Calculated properties

Crystal	Space group	System	Theory	Remark	Result
cubic Mn₂CoAl	#216	Pt substituting for Al, 1/8 substitution	DFT (LDA)	doubtful	net spin moment of the cell 52.99 μB
HgBi2	P-3m1	(10-11) surface, 9.4 Å film	r²SCAN+D4	-	density of states within about 0.2 eV of the Fermi level 0.204 states/eV per atom
tetragonal Li₂CdSiS₄	#82	-	DFT (LDA)	doubtful	hole mass (harmonic mean over directions) 1.357 m_e
tetragonal SmCoSb₂(100) surface	#129	8.6-Å-thick slab	PET-OMat-S (machine-learned potential)	-	surface energy 0.8 J/m2
SrAu2AgZn2	P-3m1	neutral Au-on-Ag antisite, 36-atom cell	HISS	doubtful	density of states within about 0.4 eV of the Fermi level 0.347 states/eV per atom
tetragonal Y₂RuNi₃P₄	#115	As substituting for P (site 2 of 3), 1/16 substitution	DFT-PBEsol	-	density of states within about 0.4 eV of the Fermi level 0.431 states/eV per atom
orthorhombic TlTaSe₃(010) surface	#62	5.4-Å-thick slab	DFT-r2SCAN	-	surface energy 0.3 J/m2
rhombohedral Ti₇Co₆(101̄1) surface	#166	8.3-Å-thick slab	DFT-r2SCAN	-	density of states within about 0.2 eV of the Fermi level 1.302 states/eV per atom
monoclinic InGa₄Al₂N₇	#8	neutral N vacancy (site 3 of 7), 42-atom host supercell	DFT-r2SCAN	-	mean outward shift of the defect site's first shell of neighbours -0.079 Å; largest shift of a host atom 0.247 Å
monoclinic LaGa₃	#12	-	DFT (LDA)	doubtful: it includes the strain energy of another functional's geometry	formation energy -0.6 eV/atom
beta-TaNO	-	Cu substituting for Ta, 1/8 substitution	r²SCAN+rVV10	-	net spin moment of the cell 2 μB; largest spin moment on one atom 0.597 μB
tetragonal Tl₂MnSnTe₄(100) surface	#121	4.2-Å-thick slab	DFT-HSE06	not the ground state	calculated band gap 1.1 eV
monoclinic NbWGe₂Si₂	#12	-	DFT-r2SCAN	-	shortest distance between two atoms 2.650 Å
tetragonal RbKNa₂Se₂	#99	-	DFT-HSE06	doubtful	hole mass (harmonic mean over directions) 1.249 m_e
tetragonal Hf₅Fe₄Pd(101) surface	#123	9.1-Å-thick slab	DFT-r2SCAN	-	surface energy 2.7 J/m2
hP12-tungsten diboride	-	Fe substituting for W, 1/16 substitution	PET-OMat-S (machine-learned potential)	-	substitution energy 0.7 eV
Al2SnTe	I-42d	-	SevenNet-0 (machine-learned potential)	-	volume 31 Å³/atom
cubic TaW₂Mo(110) surface	#225	6.7-Å-thick slab	HSE03+SOC	-	work function 4.8 eV
trigonal Li₂BaSrBi₂(112̄0) surface	#164	9.9-Å-thick slab	DFT-HSE06	-	surface energy 0.6 J/m2
monoclinic CaPd₆In₆	#12	neutral Pd vacancy (site 1 of 2), 26-atom host supercell	DFT-PBEsol	-	density of states within about 0.4 eV of the Fermi level 0.461 states/eV per atom
cubic SrYIr₄	#216	Na substituting for Sr, 1/4 substitution	BLYP	-	density of states within about 0.4 eV of the Fermi level 0.683 states/eV per atom
monoclinic In₂Ga₃Al₂N₇	#8	-	DFT-PBEsol	-	shear modulus (Hill average) 87.28 GPa; Young's modulus (Hill average) 223.9 GPa; Poisson's ratio (Hill average) 0.283; Vickers hardness (empirical estimate) 13.18 GPa
AlB2-type gadolinium diboride(112̄0) surface	-	8.2-Å-thick slab	DFT-PBEsol	-	work function 2.9 eV
hexagonal Ti₃Nb₃Ge₂Si(101̄0) surface	#189	11.8-Å-thick slab	DFT-PBEsol	-	density of states within about 0.2 eV of the Fermi level 0.789 states/eV per atom